r2SCAN+rVV10 predicts that the band of the umbrella of CH3 bonded to Si (3 modes per cell) at the reacting site before the step O-SiMe3* + WF6 → O-WF5* + SiMe3F (earlier: SiMe3(NMe2) binds at O-H and loses NMe2 as HNMe2) on (101) surface of α-cristobalite SiO2 with 4.9 Q³ silanols/nm² (1.6 nm² supercell) (remark: such values missed their lab check in r2SCAN+rVV10) has a lower end of the band's harmonic frequency range of 1268 cm-1 and a harmonic wave number of the uppermost mode in the band of 1279 cm-1.

r2SCAN+rVV10 gives the band of the C-H stretch of CH bonded to two C and two Ru (2 modes per cell) at the reacting site after the step RuCp2 → C10H9Ru* + H* (RuCp2 dissociates at a C-H bond of a ring) on bare Ru(0001) (1.0 nm² cell) (remark: such values missed their lab check in r2SCAN+rVV10; the product may have lower forms) a lower end of the band's harmonic frequency range of 3125 cm-1 and a harmonic wave number of the uppermost mode in the band of 3130 cm-1.